{"compound": "gas-phase reaction Mo(OEt)6 + H2O → Mo(OH)(OEt)5 + EtOH", "method": "ωB97M(2)//PBE0-D3(BJ)", "remark": "not checked against measurements", "reaction enthalpy at 298 K [kJ mol⁻¹]": 27.1}
{"compound": "tantalum disilicide", "space_group": "P6222, no. 180", "system": "randomly placed interstitial O atoms, N_defects/N_sites = 3.2/100", "method": "PBEsol", "remark": "the interstitials may not be on their most stable site", "crystal density [g/cm³]": 9.05, "ΔV/V0 vs. the defect-free crystal with equal site count (uncertainty ≥ 0.5 percentage points) [%]": 1.8}
{"compound": "amorphous SiO2 with 4.1×10¹⁴ OH/cm²", "system": "reaction [C4H10O3P]* + Mo(cht)(CO)3 → [C4H10O3P]Mo(cht)(CO)2* + CO (Mo(cht)(CO)3 = tricarbonyl(cycloheptatriene)molybdenum) at a full inhibitor layer of butylphosphonic acid (bound by BuPO3H2 + OH* → PC4H10O3* + H2O; 3.4 per nm²), less one molecule per cell,, A = 1.45 nm² per cell", "method": "rev-vdW-DF2//r²SCAN+rVV10", "remark": "not checked against measurements; one patch of a glass that a learned potential made; the separated products may be too high; the slab has a lower form", "ΔE_rxn (separated reactants → separated products) [eV]": 0.58}
{"compound": "single Cu atom on freestanding monolayer 1H-MoTe2 with an O_Te substitutional defect in the upper face", "method": "rev-vdW-DF2 on r²SCAN+rVV10 geometries", "remark": "the same calculation in r2SCAN+rVV10 missed its lab check", "depth of the deepest binding site below the free-atom energy (positive if bound) [eV]": 1.37, "ETS (through-sheet penetration, free atom = 0) [eV]": -0.55, "ΔE at the most stable site, relative to an adatom on the defect-free sheet [eV]": -0.07, "transition-state energy of through-layer migration, adatom on the pristine layer as reference [eV]": 0.75}